According to transition-state theory on r²SCAN+rVV10 (no better than guessing on published processes), the initial uptake of (cyclopentadienyl)tris(dimethylamido)hafnium after the inhibitor 1-octanethiol (100 Pa; a full layer wherever it stays) on bare Cu(111) versus amorphous SiO2 with 4.1 OH per nm² (precursor at 10 Pa) (remark: this method missed its lab check on sticking probabilities; first steps on ideal surfaces, not a film's selectivity; one patch of a glass that a learned potential made; the slab has a lower form; this approach missed its lab check on selectivity; uptake on Cu(111) is rough) has a log10 of the ratio of the uptake rate on Cu(111) to that on SiO$_{2}$ at 150 °C of -60.8 and a log10 of the ratio of the uptake rate on Cu(111) to that on SiO$_{2}$ at 250 °C of -51.0.